WOF2 in I4/mcm
functional: r2SCAN+U
volume: 14.9 Å³/atom

TiGaAcSrO6 in P4/nmm, no. 129
functional: PBE0
remark: without LO-TO splitting
top optical phonon: 814 cm-1

Sc4Ca3O8 in R-3m, no. 166
functional: r²SCAN
energy above competing phases: 81 meV/atom
cohesive energy: 6.37 eV/atom
states at Fermi level: 0.25 per eV per atom

Au2Zn2CuAgSi2Te8 in P2, no. 3
functional: strained cells' stresses (r2SCAN)
longitudinal modulus, as AMSET was given it: 82 GPa

Mg2CoGaGe2 in Pccm, no spin
functional: r²SCAN
energy of formation: -0.10 eV/atom

Ta3YO9 in P21/m, no. 11
functional: r²SCAN
density: 8.01 g/cm³
energy above competing phases: 1 meV/atom
cohesive energy: 7.43 eV/atom

Ni4Co3Si13As in R3, no. 146
functional: r²SCAN
energy of formation: -0.37 eV/atom

GaZn4Pt5(100) surface in Cmmm, no. 65
functional: r2SCAN+rVV10
surface energy: 1.99 J/m2